| Crystal | Symmetry | Theory | Product of resistivity and electron mean free path along the c direction [10⁻¹⁶ Ω m²] |
|---|---|---|---|
| BaAl4 | I4/mmm | DFT-PBE | 62.07 |